RbLi2BiBr3Cl3 (space group P1, triclinic) by PET-OMat-S (machine-learned potential) -> ΔH_f -1.57 eV/atom
indium tungsten oxide In6WO12 (space group R-3, rhombohedral) by HSE06 -> calculated energy gap 3.70 eV
TaRuNiCu (space group Pmmm) by PET-OMat-S (machine-learned potential) -> G_VRH 100.4 GPa, VRH Young's modulus 261.2 GPa, Hill-averaged Poisson ratio 0.300, longitudinal sound speed in the polycrystalline material 5.320 km s⁻¹, aggregate shear-wave velocity V_S 2.841 km s⁻¹, Debye temperature from elastic constants 396.9 K
Al7As5Sb2 (space group I-4m2) by LDA -> effective mass of electrons 0.16 mₑ
Hg4Zn4Se3S5 (space group P1) by HSE06 -> ΔH_f -0.60 eV/atom
MgPt2 (space group P-62m) by HSE06 -> N(E) within ~0.2 eV of E_F 0.328 states/eV per atom
InAl4P3As2 (space group Imm2) by DD-RSH-CAM -> calculated min. direct gap 2.393 eV
Ti-Pt-Ag compound TiPtAg (space group I4mm, tetragonal) by HISS (remark: without LO-TO splitting) -> highest-frequency Γ mode without LO–TO splitting 251 cm-1
CsHS (cesium hydrosulfide) (space group P21/m, monoclinic) by r²SCAN -> calculated energy gap 3.67 eV
Ac4SeS3Te2 (space group Cm, monoclinic) by GGA-PBEsol -> ΔH_f -2.01 eV/atom
copper vanadium telluride Cu2VTe4 (space group P-42m, tetragonal) by rev-vdW-DF2 -> average volume per atom 28.7 Å3/atom
CoN (space group F-43m) by r²SCAN -> N(E) within ~0.2 eV of E_F 0.720 states/eV per atom, mean magnitude of the group velocity on the Fermi surface 5.006 10⁵ m/s